First-principles data

cubic Ba<sub>2</sub>AsTaO<sub>6</sub> [Fm-3m] | HSE06 | calculated smallest direct gap: 3.320 eV